Computed values

## Li2PdAl (F-43m)
r2SCAN, from the Fermi surface results
direction-averaged plasma frequency: 7.64 eV

## Bi$_{2}$Ta$_{3}$S$_{6}$ (P6$_{3}$/mcm, hexagonal)
r2SCAN, from the Fermi surface results
direction-averaged plasma frequency: 2.48 eV

## Li$_{2}$In$_{2}$Sn (P$\bar{3}$m1, trigonal)
r2SCAN+rVV10, from the Fermi surface results
direction-averaged plasma frequency: 6.60 eV

## LiZrAs (P4/nmm, tetragonal)
r2SCAN+D4, from the Fermi surface results
direction-averaged plasma frequency: 3.06 eV